Calculated properties

## wurtzite AlN, complex of a Zn dopant on an Al site and a Ga dopant on an Al site, charge 0, spin 1/2, about Cs symmetry, nucleus: N with 3 Al at 1.90 Å and 1 Zn at 2.21 Å, with the most spin
hybrid DFT (HSE06) results
isotropic ¹⁴N hyperfine coupling a: 18.1 MHz
axial ¹⁴N hyperfine coupling b (A∥ = a + 2b): 29.2 MHz
quadrupole coupling eQVzz/h of ¹⁴N: 5.27 MHz
field-gradient asymmetry η: 0.01
net spin on the atom (in its Voronoi cell): 0.607 electrons
net s spin on the atom (in its PAW sphere): 0.014 electrons

## h-BN (space group P6₃/mmc), complex of a Be dopant on a B site and an Al dopant on a B site, at the measured lattice, charge +1, spin 1, about C1 symmetry, nucleus: N with 2 B at 1.44 to 1.45 Å and 1 Be at 1.58 Å, 2.73 Å from the atom with the most spin
PBEsol on HSE06 geometries results
isotropic ¹⁴N hyperfine coupling a: 2.25 MHz
axial ¹⁴N hyperfine coupling b (A∥ = a + 2b): 5.83 MHz
quadrupole coupling eQVzz/h of ¹⁴N: 2.63 MHz
net spin on the atom (in its Voronoi cell): 0.246 electrons

## m-ZrO₂, complex of a N dopant on an O site and a N dopant on an O site, charge +1, spin 1/2, on the O site with 3 Zr at a mean 2.09 Å and the O site with 3 Zr at a mean 2.09 Å, about C1 symmetry, nucleus: N with 1 N at 1.35 Å and 2 Zr at 2.11 to 2.21 Å, part of the defect and with the most spin
r2SCAN on HSE06 geometries results
remark: in a test radical the isotropic part was over 25% off the all-electron value
isotropic ¹⁴N hyperfine coupling a: 39.0 MHz
axial ¹⁴N hyperfine coupling b (A∥ = a + 2b): 29.0 MHz

## wurtzite GaN (space group P6₃mc), complex of a Cd dopant on a Ga site and a Ca dopant on a Ga site, charge -1, spin 1/2, about Cs symmetry, nucleus: N with 2 Ga at 1.90 Å, 1 Cd at 2.18 Å and 1 Ca at 2.24 Å, with the most spin
r2SCAN on HSE06 geometries results
remark: in a test radical the isotropic part was over 25% off the all-electron value
isotropic ¹⁴N hyperfine coupling a: 43.4 MHz
axial ¹⁴N hyperfine coupling b (A∥ = a + 2b): 31.5 MHz

## beta-Si3N4 (space group P63/m), Os on Si's site, charge +1, spin 1/2, about Cs symmetry, nucleus: N with 2 Si at 1.73 to 1.75 Å and 1 Os at 1.88 Å, 1.88 Å from the atom with the most spin, mean of 2 alike
PBEsol on HSE06 geometries results
isotropic ¹⁴N hyperfine coupling a: 2.12 MHz
axial ¹⁴N hyperfine coupling b (A∥ = a + 2b): 8.10 MHz
net spin on the atom (in its Voronoi cell): 0.159 electrons

## rutile SnO₂ (space group P4₂/mnm), complex of a Zn dopant on a Sn site and a N dopant on an O site, charge -2, spin 1/2, about C2v symmetry, nucleus: N with 1 Zn at 2.06 Å and 2 Sn at 2.08 Å, part of the defect and with the most spin
hybrid DFT (HSE06) results
isotropic ¹⁴N hyperfine coupling a: 26.8 MHz
axial ¹⁴N hyperfine coupling b (A∥ = a + 2b): 41.2 MHz
quadrupole coupling eQVzz/h of ¹⁴N: 4.28 MHz
field-gradient asymmetry η: 0.40
net spin on the atom (in its Voronoi cell): 0.943 electrons
net s spin on the atom (in its PAW sphere): 0.021 electrons

## Si2N2O (space group Cmc21), Mn on Si's site, charge +1, spin 1, about C1 symmetry, nucleus: N with 1 Mn at 1.75 Å and 2 Si at 1.75 to 1.77 Å, 1.75 Å from the atom with the most spin
hybrid DFT (HSE06) results
isotropic ¹⁴N hyperfine coupling a: -5.32 MHz
axial ¹⁴N hyperfine coupling b (A∥ = a + 2b): -1.52 MHz
quadrupole coupling eQVzz/h of ¹⁴N: 1.66 MHz
field-gradient asymmetry η: 0.87
net spin on the atom (in its Voronoi cell): -0.022 electrons
net s spin on the atom (in its PAW sphere): -0.004 electrons

## β-Ga₂O₃, complex of a N dopant on an O site and a Fe dopant on a Ga site, charge +1, spin 5/2, on the Ga site with 6 O at a mean 2.00 Å and the O site with 3 Ga at a mean 1.87 Å, about Cs symmetry, nucleus: N with 1 O at 1.51 Å, 2 Ga at 1.96 Å and 1 Fe at 2.09 Å, part of the defect, 2.09 Å from the atom with the most spin
DD-PBE0 on HSE06 geometries results
isotropic ¹⁴N hyperfine coupling a: 8.68 MHz
axial ¹⁴N hyperfine coupling b (A∥ = a + 2b): 1.33 MHz
quadrupole coupling eQVzz/h of ¹⁴N: 8.27 MHz
net spin on the atom (in its Voronoi cell): 0.100 electrons